First-principles data

| Compound | Space group | System | Functional | Remark | Result | expt. |
|---|---|---|---|---|---|---|
| MoWO6 | Pm, #6 | - | DFT (LDA) | doubtful | effective mass of electrons 0.77 m0 | - |
| pyrite-type RuS2 | Pa-3 | Cl substituting for S, 1 in 16 | DFT-HSE06 | - | computed largest eigenvalue gap in the neighborhood of the Fermi level 0.359 eV; computed gap between the highest occupied and lowest unoccupied levels 0.359 eV; highest spin magnetic moment among all atomic sites 0.365 μB | undoped RuS2 (laurite, Pa-3): band gap = 1.4 eV (approximate value) |